Calculated properties

formula  case  functional  remark  thermochemical threshold at 0 K [eV]
gas-phase dissociative electron attachment e⁻ + TiCl3(dmae) → TiCl3⁻ + dmae  dmae: 2-dimethylaminoethoxo  r2SCAN-D4//ωB97X-D3(BJ)  not checked against measurements  2.50
dissociative attachment process e + MoCl₅(NiPr₂) → Cl + MoCl₄(NiPr₂)⁻ in the gas phase  -  PBE0-D3(BJ)//ωB97X-D3(BJ)  not checked against measurements  -2.20
gas-phase dissociative ionization e⁻ + WCl5(OtBu) → WCl4(OtBu) + Cl⁺ + 2 e⁻  -  B2GP-PLYP-D3(BJ)//ωB97X-D3(BJ)  not checked against measurements  15.39
gas-phase dissociative ionization e⁻ + ZrCl(NMe2) → ZrCl + NMe2⁺ (rearranged) + 2 e⁻  -  ωB97M-V//ωB97X-D3(BJ)  not checked against measurements; a ground state's spin is unsure  9.72
gas-phase dissociative ionization e⁻ + Zr(OMe)4(NCMe) → Zr(OMe)3(NCMe) + OCH3⁺ (rearranged) + 2 e⁻  NCMe: acetonitrile  PBE0-D3(BJ)//ωB97X-D3(BJ)  not checked against measurements  11.20
gas-phase dissociative ionization e⁻ + SiMe3(hfac) → SiMe3⁺ + hfac + 2 e⁻  hfac: hexafluoroacetylacetonato  B2GP-PLYP-D3(BJ)//ωB97X-D3(BJ)  not checked against measurements  10.92
gas-phase dissociative electron attachment e⁻ + CrO2(OH)(OiPr) → CrO2(OiPr)⁻ + OH  -  B2GP-PLYP-D3(BJ)//ωB97X-D3(BJ)  not checked against measurements; the double hybrid and the other functionals disagree  2.54
the gas-phase ion-pair formation e⁻ + SePhCl → SeCl⁻ + Ph⁺ + e⁻  -  CCSD(T)//ωB97X-D3(BJ)  not checked against measurements  8.94
gas-phase dissociative electron attachment e⁻ + InF3(NCMe) → InF2(NCMe)⁻ (as loosely held pieces) + F  NCMe: acetonitrile  CCSD(T)//ωB97X-D3(BJ)  not checked against measurements  1.67
gas-phase ion-pair formation e⁻ + RhCp(CO)(thf) → RhCp(thf)⁻ (as loosely held pieces) + CO⁺ + e⁻  thf: tetrahydrofuran  PBE0-D3(BJ)//ωB97X-D3(BJ)  not checked against measurements; a ground state's spin is unsure  16.06
gas-phase dissociative ionization e⁻ + Hf(NMe2)(OEt) → Hf(OEt) + NMe2⁺ (rearranged) + 2 e⁻  -  PBE0-D3(BJ)//ωB97X-D3(BJ)  not checked against measurements  9.66
gas-phase dissociative ionization e⁻ + AsMe2(OtBu) → AsMe2⁺ + OtBu + 2 e⁻  -  PBE0-D3(BJ)//ωB97X-D3(BJ)  not checked against measurements  10.83
gas-phase dissociative ionization e⁻ + HfCl4(NCMe) → HfCl3(NCMe) + Cl⁺ + 2 e⁻  NCMe: acetonitrile  CCSD(T)//ωB97X-D3(BJ)  not checked against measurements  17.55
gas-phase ion-pair formation e⁻ + ScCl2(OSiMe3) → ScCl2⁺ + OSiMe3⁻ + e⁻  -  ωB97M-V//ωB97X-D3(BJ)  not checked against measurements  10.03
gas-phase ion-pair formation e⁻ + TiCl3(OEt) → TiCl2(OEt)⁺ + Cl⁻ + e⁻  -  CCSD(T)//ωB97X-D3(BJ)  not checked against measurements; some of this molecule's thresholds have a large triples correction  8.54
gas-phase dissociative electron attachment e⁻ + S(NHMe)(NEtMe) → S(NHMe)⁻ + NEtMe  -  B2GP-PLYP-D3(BJ)//ωB97X-D3(BJ)  not checked against measurements  1.02
gas-phase dissociative ionization e⁻ + TeCl(NEt2) → Te(NEt2)⁺ + Cl + 2 e⁻  -  PBE0-D3(BJ)//ωB97X-D3(BJ)  not checked against measurements; a ground state's spin is unsure  10.01
gas-phase dissociative electron attachment e⁻ + Nb(SiMe3)Cl4 → NbCl4⁻ + SiMe3  -  PBE0-D3(BJ)//ωB97X-D3(BJ)  not checked against measurements  -0.98
gas-phase dissociative electron attachment e⁻ + VCpF → VF + Cp⁻  -  PBE0-D3(BJ)//ωB97X-D3(BJ)  not checked against measurements  2.77
gas-phase dissociative ionization e⁻ + SeCl(NHtBu) → Se(NHtBu)⁺ + Cl + 2 e⁻  -  PBE0-D3(BJ)//ωB97X-D3(BJ)  not checked against measurements  10.37
gas-phase dissociative ionization e⁻ + PH2(SMe) → PH2 + SMe⁺ (rearranged) + 2 e⁻  -  r2SCAN-D4//ωB97X-D3(BJ)  not checked against measurements  10.57
gas-phase dissociative ionization e⁻ + ScCp2(SiH3) → ScCp2 + SiH3⁺ + 2 e⁻  -  B2GP-PLYP-D3(BJ)//ωB97X-D3(BJ)  not checked against measurements  10.63
the gas-phase dissociative electron attachment e⁻ + Pt(NH2)(acac) → Pt(NH2)⁻ + acac  acac: acetylacetonato  B2GP-PLYP-D3(BJ)//ωB97X-D3(BJ)  not checked against measurements  2.14
gas-phase dissociative ionization e⁻ + Sn(allyl)Me3 → Sn(allyl)Me2 + CH3⁺ + 2 e⁻  -  CCSD(T)//ωB97X-D3(BJ)  not checked against measurements  12.77
gas-phase ion-pair formation e⁻ + IrCp(CO)(thf) → IrCp(thf)⁻ (as loosely held pieces) + CO⁺ + e⁻  thf: tetrahydrofuran  PBE0-D3(BJ)//ωB97X-D3(BJ)  not checked against measurements; a ground state's spin is unsure  16.73
the gas-phase dissociative ionization e⁻ + MoCl(NCMe)2 → MoCl(NCMe) + MeCN⁺ + 2 e⁻  NCMe: acetonitrile  r2SCAN-D4//ωB97X-D3(BJ)  not checked against measurements; a ground state's spin is unsure  13.81
gas-phase dissociative ionization e⁻ + Hf(NH2)(NMe2) → Hf(NH2) + NMe2⁺ (rearranged) + 2 e⁻  -  B2GP-PLYP-D3(BJ)//ωB97X-D3(BJ)  not checked against measurements  9.80
gas-phase dissociative ionization e⁻ + BMe2(OPh) → BMe2 + OPh⁺ + 2 e⁻  -  CCSD(T)//ωB97X-D3(BJ)  not checked against measurements  13.67
gas-phase ion-pair formation e⁻ + Si(CH2SiMe3)F3 → SiF3⁻ + CH2SiMe3⁺ (rearranged) + e⁻  -  CCSD(T)//ωB97X-D3(BJ)  not checked against measurements  8.57
the gas-phase dissociative ionization e⁻ + MnCp(OH) → MnCp⁺ + OH + 2 e⁻  -  CCSD(T)//ωB97X-D3(BJ)  not checked against measurements  11.02
the gas-phase dissociative ionization e⁻ + RhCp(vtms) → RhCp⁺ + SiMe3(vinyl) + 2 e⁻  vtms: vinyltrimethylsilane  r2SCAN-D4//ωB97X-D3(BJ)  not checked against measurements  9.01
gas-phase dissociative ionization e⁻ + Se(NEt2)(OH) → Se(OH)⁺ + NEt2 + 2 e⁻  -  ωB97M-V//ωB97X-D3(BJ)  not checked against measurements  11.31